[HSE06 on r²SCAN geometries] amorphous InGaZnO4, In atom (bonded to 5 O; to 6 O without the defect; 3.64 Å from the defect) at interstitial H (charge +1; as a hydroxyl; nearest metals Zn at 2.3 Å, In at 2.5 Å, In at 2.6 Å, Ga at 2.8 Å and Zn at 3.0 Å) (remark: such values missed their lab check, which had only other elements; a learned potential made the glass): indium-115 quadrupolar coupling C_Q = 300 MHz
[DD-r²SCAN] alpha-quartz SiO2 (space group P3221), interstitial K, net spin 1 μB at charge 0 and 0 μB at charge -1, in a metastable form at charge -1 (remark: one charge is never the lowest (negative U)): mass-weighted lattice relaxation ΔQ between the 0 and -1 charge states = 3.95 amu^½ Å, max. atomic displacement, 0/-1 = 0.28 Å
[r²SCAN+rVV10] unsupported 3-cation-layer (110) slab cleaved from ferroelectric o-HfO2 (Pca21), polar axis c, bare (remark: not checked against measurements; it may have no barrier to the lower form; only metastable; the k-mesh can miss a band edge): ionisation energy I (mean of top and bottom faces) = 5.12 eV, electron affinity averaged over both surfaces = 1.89 eV, calculated energy band gap (counting any surface states) = 3.2 eV
[RPBE//rev-vdW-DF2] *AlH(CH3)2Cl → *AlH(CH3)2 + *Cl on the Al/Ni-terminated NiAl(110) facet (remark: this method puts whole depositions too far uphill): ΔE of reaction with adsorbates at infinite separation = -0.13 eV
[DFT (r2SCAN)] amorphous mixed oxide of indium, gallium and zinc in the atomic proportions 3:1:1, O atom (bonded to 1 In, 1 Ga and 2 Zn; 3.17 Å from the defect) at an O vacancy (charge +2; the missing O was bonded to 2 In and 2 Zn; nearest metals In at 2.0 Å, Zn at 2.3 Å, Zn at 2.3 Å, In at 3.0 Å and Zn at 3.4 Å) (remark: such values missed their lab check; a learned potential made the glass; includes a lasting rearrangement of the glass): C_Q (e²qQ/h) of ¹⁷O = 1.14 MHz, η (EFG) = 0.59
[r²SCAN + transition-state theory] interstitial H in amorphous In-Ga oxide (In:Ga = 1:2), 180-atom sample no. 5 (remark: a learned potential made the glass; the activation energy is too high, to judge by measurements): activation energy Ea for diffusion of the defect with charge +1 between 100 and 400 °C = 1.23 eV, log10 D0 (cm²/s), q = +1, 100–400 °C = -0.8
[DD-r²SCAN] m-zirconium oxide, missing Zr atom, net spin 1 μB at charge -3 and 0 μB at charge -4 (remark: one charge is never the lowest (negative U); the carrier changes its orbital on the way; such barriers missed their lab check, and real ones can be far lower): classical electron trapping barrier from configuration-coordinate potential energy curves, defect charge -3 before capture = 0.69 eV, activation barrier for capture of an electron at charge -3, Marcus model = 0.80 eV
[rev-vdW-DF2] reaction Ru(Cp)* + H* → Ru* + CpH* on Ru(0001) (remark: the saddle is only one stage's, and another may be higher; DFT didn't follow the whole path): TS Ru···C distance (bond cleavage) = 2.81 Å, C–H distance in the transition state, forming bond = 1.12 Å, ν‡ (magnitude of the imaginary frequency, fixed slab) = 102 cm⁻¹, net QTAIM charge on the adsorbate in the transition state = -0.38 e, ZPE difference between transition state and initial state = 0.02 eV
[r²SCAN+rVV10//rev-vdW-DF2] Rh(CH2CHCH)* on the Si-terminated RhSi(011) surface (MnP structure type, axes b < a < c) (remark: the same calculation in rev-vdW-DF2 missed its lab check): formation energy w.r.t. Rh(s) + CH4(g) + H2(g) = 3.27 eV
[rev-vdW-DF2] AlH(N(CH3)2)/Al3Ta(110) (Al-terminated): work function shift on adsorption at 1 adsorbate per 1.4 nm² = -0.24 eV, highest adsorbate normal-mode frequency (harmonic approximation) = 2972 cm⁻¹
[r²SCAN+rVV10] ZrO2:Ca (Pca2₁, 3.12% cation-site substitution, 1.56% of O sites vacant for charge balance), (111) film at -2% biaxial strain, one quasi-random Zr31CaO63 cell, single domain, axis 1 the long one and 3 along the polarization as counted from fluorite (remark: not checked against measurements): d33,eff of a clamped film along the film normal = -4.39 pm/V
[one-shot HSE06 on r²SCAN+rVV10 orbitals and geometries] free-standing rutile (P42/mnm) SnO2(110) slab with 8 cation layers, bare (remark: not checked against measurements; a one-shot gap may be too wide; the k-mesh can miss a band edge): electron affinity measured from the bulk EC to the mean of the two surface vacuum levels = 6.29 eV